First-principles data

crystal	space group	theory	energy relative to the composition-weighted average of TiO and ZrO in their C2/m forms [meV/atom]
TiZr4O5	C2/m	DFT-PBEsol	20.20